| compound | space group | case | theory | remark | result |
|---|---|---|---|---|---|
| LiB$_6$ | Pm$\bar{3}$m | - | r²SCAN | - | photon-energy span of the optically clear window above the lowest-lying plasmon mode 1.49 eV; bandwidth of hyperbolic dispersion 0.00 eV; chroma in the L*a*b* color space 90; L* 70; red–green coordinate a* 38; CIELAB yellow-blue coordinate b* 81 |
| FeCo4Al | C2/m | - | GGA-PBEsol | - | average phonon-limited current spin polarization 94 %; phonon-limited current spin polarization P, maximized over direction 97 %; abs(mean current spin polarization), e–ph scattering only 94 %; ρ$_{ph}$(300 K) along the most conductive axis 6.56 μΩ cm |
| K$_3$ScNb$_2$O$_8$ | P$\bar{3}$m1 | - | r²SCAN | - | mass density 3.46 g/cm³; energy above the convex hull of competing phases 40 meV atom⁻¹; cohesive energy per atom 5.83 eV per atom |
| BaZn2Si2O7 | Cmcm | (221) surface | r²SCAN | perhaps lowered by a distortion | surface energy γ 0.9 J/m2 |
| Ag$_4$Sn$_3$Se$_8$(01$\bar{1}$2) slab | R$\bar{3}$m | - | r²SCAN+rVV10 | - | surface energy γ 0.4 J/m2 |
| Bi6MoO12 | P21 | - | r²SCANh | without LO-TO splitting | highest optical phonon frequency at Γ 923 cm-1 |
| Ti4SiN2 | Cmcm | - | phonons alone in r²SCAN, at 300 K | - | mean free path of conduction electrons at 300 K with the r2SCAN meta-GGA 3.8 nm |
| Ti$_2$Zn$_3$Al$_3$ | Pmmm | - | r²SCAN | - | magnetic moment 0.0 μB/atom |
| Y$_2$Ni$_{12}$As$_7$ | P$\bar{6}$ | - | r²SCAN | - | magnetic moment 0.0 μB/atom |
| NdB | Cmcm | - | r²SCAN | - | mass density 6.18 g/cm³; energy above the convex hull of competing phases 21 meV atom⁻¹; Fermi-level density of states 0.72 per eV per atom |
| Li$_2$In$_5$ | C2/m | - | r²SCAN | - | bulk elastic modulus 40 GPa |
| scheelite-type AgTcO$_4$ | I4$_1$/a | - | G0W0 with spin-orbit coupling | - | theoretical band-gap energy 3.0 eV |
| La$_3$Au$_2$N | Cmcm | - | r²SCAN+rVV10, for the best-conducting or the mean polarisation | above a zero of ε1 at 2.23 eV that is too damped to count | lowest plasmon energy ħω_p (highest-conductivity or averaged polarization) 11.76 eV |
| Rh$_3$In | P6$_3$/mmc | - | r²SCAN | - | electron–phonon coupling constant times mean square phonon energy (r2SCAN, including any spin–orbit correction) 88 meV²; Allen-Dynes logarithmic average frequency ω$_{ln}$ (r2SCAN, any SOC correction included) 16.3 meV |
| Ca4Cd3Pb | I4/mmm | (100) surface | r²SCAN | - | work function 3.1 eV |
| Li$_{11}$Mn$_{13}$O$_{32}$ | C2/m | - | r²SCAN+U | - | cell volume per atom 10 Å3/atom |
| KSeO$_2$F | P2$_1$/m | - | a learned potential, harmonic, on a structure that the potential relaxed and DFT didn't | - | frequency of the softest zone-centre optic mode with a machine-learning interatomic potential (negative when imaginary) 49 cm-1; highest zone-centre mode wavenumber from an ML force field neglecting LO/TO splitting 918 cm-1; lowest cell-doubling zone-boundary phonon frequency (MLIP, imaginary modes shown as negative) -27 cm-1; imaginary soft-mode frequency from an ML potential (most negative value, 0 if none) -27 cm-1; phonon ω$_{max}$ (MLIP) 948 cm-1 |
| stannite Cu$_2$ZnSiTe$_4$ | - | - | Boltzmann equation in r²SCAN+rVV10 | - | relative coherence contribution to the lattice thermal conductivity at 300 K (BTE, r2SCAN) 1.00 %; κ$_{ph}$ anisotropy ratio (max/min, 300 K, r2SCAN-BTE) 1.25; 300 K lattice thermal conductivity (LTC) in the lowest-κ direction from r2SCAN Boltzmann transport calculations 8.03 W/mK; mean fractional phonon linewidth at T = 300 K from r²SCAN Boltzmann transport calculations 1.10 %; average κ$_L$ at 300 K (BTE, r2SCAN) 9.36 W/mK; mean phonon thermal conductivity κ$_{ph}$ at 300 K and 20 nm grain size calculated using r2SCAN with van der Waals corrections 2.068 W/mK |
| CuGeAsTe | Pca2$_1$ | - | r²SCAN | - | theoretical band-gap energy 0.0 eV |
| LiLa$_2$Sn$_6$ | Cmmm | - | r²SCAN | - | mass density 6.73 g/cm³; energy above the convex hull of competing phases 22 meV atom⁻¹; cohesive energy per atom 3.77 eV per atom; Fermi-level density of states 0.25 per eV per atom |
| cubic perovskite CsCaF3 | Pm-3m | - | r²SCAN | - | a-axis lattice thermal conductivity at 300 K (r2SCAN, phonon BTE) 2.90 W/mK; lattice thermal cond. κ$_{latt}$ ∥ b (T = 300 K, r2SCAN, Boltzmann eq.) 2.90 W/mK; lattice contribution to the c-axis thermal conductivity at 300 K from Boltzmann transport theory at the r2SCAN level 2.90 W/mK; κ-weighted median phonon MFP (r2SCAN, BTE, 300 K) 4.5 nm; isotopically pure average lattice thermal conductivity at 300 K (r2SCAN, BTE) 2.91 W/mK; τ$_{4ph}$⁻¹/τ$_{tot}$⁻¹ for heat-carrying modes (r2SCAN-BTE, T = 300 K) 17.0 % |
| CaGeO$_3$ | P$\bar{1}$ | - | r²SCAN | without LO-TO splitting | highest optical phonon frequency at Γ 834 cm-1 |
| Ca$_3$Bi$_4$(001) slab | Cmcm | - | r²SCAN | - | surface energy γ 0.5 J/m2 |
| monazite-type CaSeO$_4$ | P2$_1$/c | - | r²SCAN+rVV10 | - | magnetic moment 0.0 μB/atom |